{"compound": "cubic AlTi₇N₈", "space_group": "Fm-3m, cubic", "method": "r2SCAN meta-GGA", "color coordinate L*": 83, "CIELAB a*": 0.00, "CIELAB b*": 58, "colour coordinate C* (CIELAB)": 58}